First-principles data

When a substitutional P impurity at the O site in baddeleyite-type hafnium oxide (charge +2, spin 1/2, on the O site with 3 Hf at a mean 2.08 Å, about C1 symmetry, nucleus: O with 3 Hf at 2.03 to 2.14 Å, 2.66 Å from the atom with the most spin) is calculated with PBEsol on HSE06 geometries (remark: this charge is never the stable one), the isotropic ¹⁷O hyperfine coupling a is -9.81 MHz, the axial ¹⁷O hyperfine coupling b (A∥ = a + 2b) is -6.05 MHz, the quadrupole coupling eQVzz/h of ¹⁷O is -0.66 MHz and the net spin on the atom (in its Voronoi cell) is 0.040 electrons.
We ran B2GP-PLYP-D3(BJ)//ωB97X-D3(BJ) on the gas-phase ion-pair formation e⁻ + AlMe(OH) → AlMe⁺ + OH⁻ + e⁻ (remark: not checked against measurements) and found that its thermochemical threshold energy at 0 K is 9.94 eV.
When the reaction [C6H4N3]* + MoCl5 → Cl* + [C6H4N3]MoCl4 at a full inhibitor layer of benzotriazole (bound by benzotriazole + NH2* → C6H4N3* + NH3; 3.4 per nm²), less one molecule per cell, on NH₂/NH-terminated amorphous Si₃N₄ (4.3 NH₂/nm², 4.3 NH/nm²) (1.16 nm² cell, gas at 10 Pa) is calculated with transition-state theory on rev-vdW-DF2//r2SCAN+rVV10 (remark: not checked against measurements; its edge-sharing tetrahedra may be unusually reactive; one patch of a glass that a learned potential made; the slab has a lower form; with estimated vibrations), the log10 of the net rate per site in s⁻¹, ignoring competing reactions (250 °C) is -1.5, the log10 of the net rate per site in s⁻¹, ignoring competing reactions (400 °C) is -1.6 and the log10 of the net rate per site in s⁻¹, ignoring competing reactions (550 °C) is -1.7.
When gaseous V(SiH3)3⁺ (quartet, rearranged, cation of: tris(silyl)vanadium) is calculated with ωB97X-D3(BJ), the shortest V-Si distance is 2.514 Å.
When a Zr atom (in C7H13N2Zr; bonded to 2 N and 5 C, and to O of the surface) of the adsorbed product of the step O-Zr(C5H5)(NMe2)2* + NH3 → O-Zr(C5H5)(NH2)(NMe2)* + HNMe2 (earlier: ZrCp(NMe2)3 binds at O-H and loses NMe2 as HNMe2) on α-cristobalite SiO2(101) with 4.9 single silanols per nm² (coverage 0.61 per nm²) is calculated with r2SCAN ΔSCF on r2SCAN+rVV10 geometries (remark: its lab check passed, but had no case like this; its calibration, in a metal, may not carry over; the product may have lower forms; less sure for a transition metal in a compound), the core-level Zr 3d5/2 binding energy (from the vacuum level of the adsorbate-free surface, calibrated to one measured line) is 186.51 eV.
We ran LAK on r2SCAN geometries on an O atom (bonded to 3 In; 2.61 Å from the defect) at an O vacancy holding two H (charge 0; as two H on metals; the missing O was bonded to 3 In and 1 Ga; nearest metals Ga at 1.9 Å, In at 2.2 Å, In at 2.3 Å, In at 2.5 Å and In at 3.4 Å) in amorphous ternary oxide containing indium and gallium in a mole ratio of 2 to 1 (remark: such values missed their lab check; a learned potential made the glass) and found that its quadrupole coupling C_Q of ¹⁷O is 4.39 MHz.
When the gas-phase dissociative electron attachment e⁻ + Sn(GeH3)Cl3 → Sn(GeH3)Cl2⁻ + Cl is calculated with PBE0-D3(BJ)//ωB97X-D3(BJ) (remark: not checked against measurements), the thermochemical threshold energy at 0 K is 0.42 eV.
When a substitutional P impurity at the Ga site in rhombohedral indium gallium zinc oxide (R3m) (in the growth that favours it most, with chemical potentials relative to the elements of -1.35 eV for P and -0.8 eV for Ga) is calculated with r2SCAN with HSE06 band edges + a hydrogenic model with r2SCAN's band mass (remark: not checked against measurements), the formation energy with Fermi level at valence band top (charge +1) is -0.18 eV and the formation energy with Fermi level at valence band top (charge 0) is 2.82 eV.
We ran r2SCAN ΔSCF on r2SCAN+rVV10 geometries on a Cl atom (in Cl2Sn; bonded to Sn, and to Ru of the surface) of reacted SnCl4 (split into Cl2Sn (on Ru) and 2 × Cl (on Al and Ru)) on bare RuAl(110) (coverage 1.00 per nm²) (remark: not checked against measurements; other products may be lower) and found that its core-level Cl 2p3/2 binding-energy shift (relative to Cl bonded to Sn in gaseous SnCl4, after adding the adsorbate-free surface's work function) is -3.22 eV, its initial-state part of the Cl 2p3/2 shift (relative to Cl bonded to Sn in gaseous SnCl4, after adding the adsorbate-free surface's work function) is -0.50 eV and its final-state (screening) part of the Cl 2p3/2 shift (relative to Cl bonded to Sn in gaseous SnCl4, after adding the adsorbate-free surface's work function) is -2.72 eV.
We ran PBEsol ΔSCF on HSE06 geometries on an In atom (bonded to 5 O at 2.03 to 2.31 Å; 3.1 Å from the defect's centre; 2.4 Å into the amorphous InGa3Zn2O8 from the interface) at an O vacancy with added 2 H (charge +4; 0.7 Å into the amorphous InGa3Zn2O8 from the interface) in a stack of a-Al₂O₃/a-InGa₃Zn₂O₈ stack (remark: atoms' shifts narrowly missed their lab check; one small model of the interface; includes a wider rearrangement of the stack; the passivant doesn't stay bonded at the defect) and found that its core-level In 3d binding-energy shift (relative to the mean line inside the amorphous InGa3Zn2O8 without the defect) is 0.80 eV, its initial-state part of the In 3d shift (relative to the mean line inside the amorphous InGa3Zn2O8 without the defect) is 0.84 eV and its final-state (screening) part of the In 3d shift (relative to the mean line inside the amorphous InGa3Zn2O8 without the defect) is -0.04 eV.
When RuO4 adsorbed on a full inhibitor layer of (dimethylamino)trimethylsilane (bound by SiMe3(NMe2) → SiC5H14N* + ½ H2; 1.9 per nm²), less one molecule per cell, on bare Ru(0001) slab (1.57 nm² cell) is calculated with transition-state theory on rev-vdW-DF2//r2SCAN+rVV10 (remark: not checked against measurements; with estimated vibrations), the Arrhenius activation energy of molecular desorption (250 °C) is 3.69 eV, the log10 of the rate constant of molecular desorption in s⁻¹ (150 °C) is -26.2, the log10 of the rate constant of molecular desorption in s⁻¹ (250 °C) is -17.8 and the log10 of the rate constant of molecular desorption in s⁻¹ (350 °C) is -12.1.
We ran rev-vdW-DF2 on the reaction Al(CH₃)₃Cl* + RhCl₂* → Al(CH₃)₂Cl* + Rh(CH₃)Cl₂* on the Al/Rh-terminated RhAl(110) surface (remark: the saddle is only one stage's, and another may be higher; DFT didn't follow the whole path) and found that its Al-C distance in the transition state (breaking bond) is 3.20 Å, its C-Rh distance in the transition state (forming bond) is 2.08 Å, its magnitude of the transition state's imaginary frequency (rigid slab) is 31 cm-1, its net Bader charge on the adsorbate in the transition state is -1.24 e and its zero-point correction to the forward barrier is 0.00 eV.